In4AlP4Sb(1 0 0) surface (I-4m2), 4.2-Å-thick slab | DFT-HSE06 | calculated smallest direct gap 1.543 eV
Al2O3 (P21/c), P substituting for O (site 1 of 3), 4.17% P | HISS (remark: doubtful) | calculated widest gap near the Fermi level 2.042 eV; vs measured: undoped Al2O3 (α, R-3c): band gap 8.8 eV (300 K)